Within DFT-r2SCAN, sillenite-type Bi12TiO20 is found to have an energy offset between the first and second valence bands of 0.00 eV.